First-principles data

[r²SCAN+rVV10] Ag3Cl8 [C2/m]: average atomic basin volume of silver from Bader analysis = 18.0 Å3, average atomic basin volume of chlorine from Bader analysis = 27.1 Å3